Cs3Rb(O2)2 [Pmm2] was studied in DD-r2SCANH with spin-orbit coupling, where its DD-r²SCANH direct–fundamental gap difference E$_g$,dir − E$_g$ equals 0.07 eV.

Within DFT-r2SCAN, hexagonal monocalcium aluminate is found to have a static dielectric constant ε$_0$ of 9.0.

LiSb$_2$Th [P4/nmm, No. 129] was studied in r2SCAN+rVV10, where its cell volume per atom equals 25.6 Å³/atom.

Within DFT-r2SCAN, O$_5$Sb$_4$ [Imm2, No. 44] is found to have an enthalpy of formation of -1.27 eV atom⁻¹.

CILa [C2/m, No. 12] was studied in r2SCAN+rVV10, where its largest minus smallest principal plasma frequency equals 3.23 eV.

BaHf$_2$O$_6$Sr [Imm2, No. 44] was studied in r2SCAN, of the electrons alone, at long wavelengths, where its refractive index (RI) equals 2.052 and its n$_{max}$ − n$_{min}$ equals 0.010.

Within r2SCAN+rVV10, CsS$_2$Sb [Cm, No. 8] is found to have a bulk modulus B$_0$ of 27 GPa.

O$_4$PbSr$_3$ [R3m, No. 160] was studied in DFT-HSE06, where its theoretical bandgap equals 2.88 eV.

Mg$_2$O$_3$Zn [P$\bar{3}$m1, No. 164] was studied in DFT-HSE06, where its enthalpy of formation equals -2.34 eV atom⁻¹.

Rh$_3$Ti$_4$ [R$\bar{3}$, No. 148] was studied in DFT-r2SCAN, where its theoretical bandgap equals 0.00 eV.

Ba$_2$O$_6$SnTi [Fm$\bar{3}$m, No. 225] (temperature: 300) was studied in DFT-r2SCAN, where its four-phonon scattering fraction for heat-carrying modes at 300 K from the Boltzmann transport equation with r2SCAN equals 5 % and its Λ$_{50}$ at 300 K (phonon BTE, r2SCAN) equals 42.1 nm.

Within DFT-r2SCAN, AgTl [Pm$\bar{3}$m, No. 221] is found to have a cell volume per atom of 22.9 Å³/atom.

La2CoBe3 [Pmm2] was studied in r2SCAN+rVV10, where its crystal density equals 5.35 g cm⁻³, its cohesive energy of the solid equals 3.99 eV atom⁻¹ and its density of states at the Fermi level equals 0.844 per eV per atom.

Within DFT-r2SCAN, Li7Mg4N5 [R-3m] is found to have a cell volume per atom of 10.4 Å³/atom.

orthorhombic calcium hafnate was studied in DFT-HSE06, where its theoretical minimum vertical gap between the valence and conduction bands equals 6.15 eV.

Cl$_2$Cu$_4$La$_5$O$_4$P$_4$ [I4/mmm, No. 139] was studied in DFT-r2SCAN, where its enthalpy of formation equals -2.18 eV atom⁻¹.